## BeZnSn2As4 (space group I-4), (001) surface, ending in half a plane of As over BeSn, from the bulk band edges
HSE06 hybrid DFT results
electron affinity: 4.2 eV